Simulation summary

Q: What does DFT-PBEsol give for Rb2PdP2 in Cmcm (remark: doubtful)?
A: The static dielectric constant ε_0 is 12.1.

Q: What does DFT-PBEsol give for Mg3S2Se in Immm?
A: The static dielectric constant ε_0 is 16.1.